compound & symmetry & case & theory & remark & result \\
\hline
diamond cubic Si & Fd-3m & N on Si's site next to Sn on Si's site, in its lowest form at each charge & r2SCAN meta-GGA & - & P_min (q = 0), lowest principal value of the elastic dipole tensor Pij (P > 0 for expansion) -10.7 eV; intermediate principal elastic dipole component, charge 0 (sign convention: positive = expansive) -10.7 eV; largest principal value of the elastic dipole tensor in charge state 0 (positive for lattice expansion) 0.4 eV \\
zinc interstitial in amorphous Si4O5N2 & - & net charge 0, mean of per-cell minimum-energy sites & r2SCAN+rVV10 on r2SCAN geometries & not checked against measurements; a learned potential made the glass & solution energy relative to bulk Zn 0.53 eV; solution energy relative to an isolated Zn atom -1.16 eV \\
B1 magnesium oxide & - & carbon-for-oxygen substitution (C_{O}), charge +3, spin 1/2, about Cs symmetry, nucleus: Mg with 5 O at 1.96 to 2.15 Å and 1 C at 2.19 Å, 2.19 Å from the atom with the most spin, mean of 2 alike & r2SCAN on HSE06 geometries & this charge is never the stable one; the sign means little, as η is near 1 & ²⁵Mg quadrupolar coupling constant CQ 2.30 MHz \\
non-crystalline In–Ga–Zn oxide with [In]:[Ga]:[Zn] = 4:1:1 & - & Ga atom (bonded to 5 O at 1.88 to 2.03 Å), quenched sample no. 4, free of defects & r2SCAN with semicore states & such values missed their lab check; a learned potential made the glass; the sign means little, as η is near 1 & ⁷¹Ga NMR quadrupolar coupling parameter C_Q -20.1 MHz \\
initially bare wurtzite ZnO(10-10), after replacing 6.0 O per nm² by 2 F each & - & reaction O(surface) + 2 HF(g) → 2 F(surface) + H2O(g), 1.34 nm² cell & rev-vdW-DF2//r2SCAN+rVV10 & not checked against measurements & mean energy of reaction for building up this coverage from zero -1.50 eV; ΔEr averaged over the coverage interval starting at 4.5 nm⁻² and ending at this coverage -1.98 eV \\
aqueous cleavage of the Si-O bond of Si(OH)2(O⁻)-OSiH3 (a cluster model of SiO2 in an alkali) by HF2⁻ & - & 1 M etchant, 3 more waters treated explicitly, associative channel & ωB97M-V/C-PCM//B3LYP-D4 & this method missed its lab check; continuum solvation is poor at so high a charge & ΔG of the reactant complex vs. separated reactants (25 °C) -43.8 kJ/mol; ΔG of TS1 for Si-F bond formation at 25 °C with respect to the separate reactants -3.2 kJ/mol; Gibbs free energy change for forming the intermediate adduct from the separated reactants at 25 °C -19.5 kJ/mol; free energy of the second transition state (Si–O bond breaking) relative to the isolated reactants at 25 °C 13.8 kJ/mol; Gibbs free energy of the product complex relative to the separated reactants at 25 °C -28.1 kJ/mol \\
methylated amorphous SiO2 (a model of SiOCH), with 2.8 Si-CH3 and 1.4 OH per nm² & - & reaction C-H* + RuO4 → C-(RuO4·H)*, 1.45 nm² cell & r2SCAN+rVV10 & this method missed its lab check on barriers; a lower, reacted state exists; one patch of a glass that a learned potential made; the slab may have a lower form & activation energy from the adsorbed state 1.39 eV \\
titanium carbide & Fm-3m & vacancy-mediated nickel diffusion, substitutional on the C site, paired with a C vacancy, chemical potentials limited by the elemental phases or spontaneous vacancy formation, competing compounds neglected & r2SCAN meta-GGA & this method missed its lab check; diffusion in real samples may be far faster & diffusion activation energy at the equilibrium vacancy concentration under Ti-rich conditions 2.15 eV; diffusion activation energy at the equilibrium vacancy concentration under C-rich conditions 2.94 eV \\